First-principles data

Crystal  Symmetry  Theory  Cohesive energy in the random-phase approximation [eV per atom]
B4 Nb1 Ti2  Imm2, no. 44  the RPA on formation and cohesion (on r2SCAN's orbitals)  6.44
Hf3Pd2In3  P-62m  the RPA on formation and cohesion (on r2SCAN's orbitals)  4.67